Computed values

antifluorite Li2Te (Fm-3m) by r2SCAN, harmonic -> lowest optical phonon at Γ (negative if imaginary) by r2SCAN 251 cm⁻¹, highest phonon at Γ without the LO shift by r2SCAN 301 cm⁻¹, lowest phonon among the waves that double the cell (negative if imaginary) by r2SCAN 57 cm⁻¹, most imaginary phonon (negative, or 0 if there is none) by r2SCAN 0 cm⁻¹, top of the phonon spectrum by r2SCAN 400 cm⁻¹, mean phonon frequency by r2SCAN 214 cm⁻¹
trigonal K2SnF6 (dipotassium hexafluorostannate) (P31c) by r2SCAN, harmonic -> lowest optical phonon at Γ (negative if imaginary) by r2SCAN 42 cm⁻¹, highest phonon at Γ without the LO shift by r2SCAN 578 cm⁻¹, lowest phonon among the waves that double the cell (negative if imaginary) by r2SCAN 27 cm⁻¹, most imaginary phonon (negative, or 0 if there is none) by r2SCAN 0 cm⁻¹, top of the phonon spectrum by r2SCAN 592 cm⁻¹, mean phonon frequency by r2SCAN 234 cm⁻¹
cubic LiTl2GaF6 (Fm-3m), element: Li by r2SCAN, harmonic -> lowest optical phonon at Γ (negative if imaginary) by r2SCAN 62 cm⁻¹, highest phonon at Γ without the LO shift by r2SCAN 496 cm⁻¹, lowest phonon among the waves that double the cell (negative if imaginary) by r2SCAN 17 cm⁻¹, top of the phonon spectrum by r2SCAN 496 cm⁻¹
rhombohedral Zr2ONCl2 (R3m) by r2SCAN+rVV10, harmonic -> lowest optical phonon at Γ (negative if imaginary) by r2SCAN 113 cm⁻¹, highest phonon at Γ without the LO shift by r2SCAN 583 cm⁻¹, lowest phonon among the waves that double the cell (negative if imaginary) by r2SCAN -305 cm⁻¹, frequency of the most imaginary phonon by r2SCAN (negative, or 0 if there is none) -305 cm⁻¹, top of the phonon spectrum by r2SCAN 593 cm⁻¹
orthorhombic LiAl(CN2)2 (Pbcn) by r2SCAN+D4, harmonic -> lowest optical phonon at Γ (negative if imaginary) by r2SCAN 78 cm⁻¹, highest phonon at Γ without the LO shift by r2SCAN 2322 cm⁻¹, lowest phonon among the waves that double the cell (negative if imaginary) by r2SCAN 50 cm⁻¹, most imaginary phonon (negative, or 0 if there is none) by r2SCAN 0 cm⁻¹, top of the phonon spectrum by r2SCAN 2322 cm⁻¹, mean phonon frequency by r2SCAN 625 cm⁻¹
rhombohedral NaSnP (R3m) by r2SCAN+rVV10, harmonic -> lowest optical phonon at Γ (negative if imaginary) by r2SCAN 103 cm⁻¹, highest phonon at Γ without the LO shift by r2SCAN 314 cm⁻¹, lowest phonon among the waves that double the cell (negative if imaginary) by r2SCAN 18 cm⁻¹, most imaginary phonon (negative, or 0 if there is none) by r2SCAN 0 cm⁻¹, top of the phonon spectrum by r2SCAN 327 cm⁻¹, mean phonon frequency by r2SCAN 163 cm⁻¹
LaTaON2 (Pmc21) by r2SCAN, harmonic -> lowest optical phonon at Γ (negative if imaginary) by r2SCAN 67 cm⁻¹, highest phonon at Γ without the LO shift by r2SCAN 925 cm⁻¹, lowest phonon among the waves that double the cell (negative if imaginary) by r2SCAN 38 cm⁻¹, most imaginary phonon (negative, or 0 if there is none) by r2SCAN 0 cm⁻¹, top of the phonon spectrum by r2SCAN 952 cm⁻¹, mean phonon frequency by r2SCAN 327 cm⁻¹
trigonal Bi3SnIF (P-3m1) by r2SCAN+rVV10, harmonic -> lowest optical phonon at Γ (negative if imaginary) by r2SCAN -78 cm⁻¹, highest phonon at Γ without the LO shift by r2SCAN 254 cm⁻¹, lowest phonon among the waves that double the cell (negative if imaginary) by r2SCAN -100 cm⁻¹, frequency of the most imaginary phonon by r2SCAN with dispersion forces (negative, or 0 if there is none) -100 cm⁻¹, top of the phonon spectrum by r2SCAN 254 cm⁻¹
CsBaBi (Pnma), element: Ba by r2SCAN, harmonic -> lowest optical phonon at Γ (negative if imaginary) by r2SCAN 29 cm⁻¹, highest phonon at Γ without the LO shift by r2SCAN 95 cm⁻¹, lowest phonon among the waves that double the cell (negative if imaginary) by r2SCAN 18 cm⁻¹, most imaginary phonon (negative, or 0 if there is none) by r2SCAN 0 cm⁻¹, top of the phonon spectrum by r2SCAN 104 cm⁻¹, mean phonon frequency by r2SCAN 57 cm⁻¹
monoclinic AlMoO4 (C2/m) by r2SCAN+D4, harmonic -> lowest optical phonon at Γ (negative if imaginary) by r2SCAN 136 cm⁻¹, highest phonon at Γ without the LO shift by r2SCAN 879 cm⁻¹, lowest phonon among the waves that double the cell (negative if imaginary) by r2SCAN 76 cm⁻¹, most imaginary phonon (negative, or 0 if there is none) by r2SCAN 0 cm⁻¹, top of the phonon spectrum by r2SCAN 908 cm⁻¹, mean phonon frequency by r2SCAN 450 cm⁻¹
cubic Th3Pt3Sb4 (I-43d), element: Sb by r2SCAN, harmonic -> lowest optical phonon at Γ (negative if imaginary) by r2SCAN 64 cm⁻¹, highest phonon at Γ without the LO shift by r2SCAN 168 cm⁻¹, lowest phonon among the waves that double the cell (negative if imaginary) by r2SCAN 47 cm⁻¹, most imaginary phonon (negative, or 0 if there is none) by r2SCAN 0 cm⁻¹, top of the phonon spectrum by r2SCAN 168 cm⁻¹, mean phonon frequency by r2SCAN 108 cm⁻¹
trigonal KRhTe2 (P-3m1), element: Te by r2SCAN+rVV10, harmonic -> lowest optical phonon at Γ (negative if imaginary) by r2SCAN 97 cm⁻¹, highest phonon at Γ without the LO shift by r2SCAN 202 cm⁻¹, lowest phonon among the waves that double the cell (negative if imaginary) by r2SCAN 31 cm⁻¹, most imaginary phonon (negative, or 0 if there is none) by r2SCAN 0 cm⁻¹, top of the phonon spectrum by r2SCAN 204 cm⁻¹, mean phonon frequency by r2SCAN 133 cm⁻¹
CaTiO3 (R3c) by r2SCAN, harmonic -> lowest optical phonon at Γ (negative if imaginary) by r2SCAN 107 cm⁻¹, highest phonon at Γ without the LO shift by r2SCAN 831 cm⁻¹, lowest phonon among the waves that double the cell (negative if imaginary) by r2SCAN 103 cm⁻¹, most imaginary phonon (negative, or 0 if there is none) by r2SCAN 0 cm⁻¹, top of the phonon spectrum by r2SCAN 831 cm⁻¹, mean phonon frequency by r2SCAN 352 cm⁻¹
CaCl2 (Fd-3m) by r2SCAN, harmonic -> lowest optical phonon at Γ (negative if imaginary) by r2SCAN 38 cm⁻¹, highest phonon at Γ without the LO shift by r2SCAN 291 cm⁻¹, lowest phonon among the waves that double the cell (negative if imaginary) by r2SCAN 21 cm⁻¹, most imaginary phonon (negative, or 0 if there is none) by r2SCAN 0 cm⁻¹, top of the phonon spectrum by r2SCAN 305 cm⁻¹, mean phonon frequency by r2SCAN 164 cm⁻¹
orthorhombic MoNiB2 (Pnma), element: Ni by r2SCAN, harmonic -> lowest optical phonon at Γ (negative if imaginary) by r2SCAN 132 cm⁻¹, highest phonon at Γ without the LO shift by r2SCAN 797 cm⁻¹, lowest phonon among the waves that double the cell (negative if imaginary) by r2SCAN 75 cm⁻¹, most imaginary phonon (negative, or 0 if there is none) by r2SCAN 0 cm⁻¹, top of the phonon spectrum by r2SCAN 812 cm⁻¹, mean phonon frequency by r2SCAN 403 cm⁻¹
rhombohedral TeCl3F3 (R3), element: Cl by r2SCAN+D4, harmonic -> lowest optical phonon at Γ (negative if imaginary) by r2SCAN 51 cm⁻¹, highest phonon at Γ without the LO shift by r2SCAN 642 cm⁻¹, lowest phonon among the waves that double the cell (negative if imaginary) by r2SCAN 16 cm⁻¹, most imaginary phonon (negative, or 0 if there is none) by r2SCAN 0 cm⁻¹, top of the phonon spectrum by r2SCAN 667 cm⁻¹, mean phonon frequency by r2SCAN 247 cm⁻¹
NaTl2Bi (Fm-3m) by r2SCAN, harmonic -> lowest optical phonon at Γ (negative if imaginary) by r2SCAN 60 cm⁻¹, highest phonon at Γ without the LO shift by r2SCAN 103 cm⁻¹, lowest phonon among the waves that double the cell (negative if imaginary) by r2SCAN 16 cm⁻¹, top of the phonon spectrum by r2SCAN 112 cm⁻¹
orthorhombic LiFe2O3 (Immm) by harmonic phonons (r2SCAN, with PBE+U's Born charges) -> lowest optical phonon at Γ (negative if imaginary) by r2SCAN 192 cm⁻¹, highest phonon at Γ without the LO shift by r2SCAN 558 cm⁻¹, lowest phonon among the waves that double the cell (negative if imaginary) by r2SCAN 121 cm⁻¹, top of the phonon spectrum by r2SCAN 1136 cm⁻¹
ScCuBe4 (Cmmm) by r2SCAN, harmonic -> lowest optical phonon at Γ (negative if imaginary) by r2SCAN 188 cm⁻¹, highest phonon at Γ without the LO shift by r2SCAN 671 cm⁻¹, lowest phonon among the waves that double the cell (negative if imaginary) by r2SCAN 117 cm⁻¹, most imaginary phonon (negative, or 0 if there is none) by r2SCAN 0 cm⁻¹, top of the phonon spectrum by r2SCAN 702 cm⁻¹, mean phonon frequency by r2SCAN 380 cm⁻¹
tetragonal CoNiBe3 (I4mm), element: Ni by r2SCAN, harmonic -> lowest optical phonon at Γ (negative if imaginary) by r2SCAN 192 cm⁻¹, highest phonon at Γ without the LO shift by r2SCAN 614 cm⁻¹, lowest phonon among the waves that double the cell (negative if imaginary) by r2SCAN 130 cm⁻¹, most imaginary phonon (negative, or 0 if there is none) by r2SCAN 0 cm⁻¹, top of the phonon spectrum by r2SCAN 623 cm⁻¹, mean phonon frequency by r2SCAN 392 cm⁻¹
antiperovskite La3SnC by r2SCAN, harmonic -> lowest optical phonon at Γ (negative if imaginary) by r2SCAN 77 cm⁻¹, highest phonon at Γ without the LO shift by r2SCAN 218 cm⁻¹, lowest phonon among the waves that double the cell (negative if imaginary) by r2SCAN 24 cm⁻¹, most imaginary phonon (negative, or 0 if there is none) by r2SCAN 0 cm⁻¹, top of the phonon spectrum by r2SCAN 401 cm⁻¹, mean phonon frequency by r2SCAN 126 cm⁻¹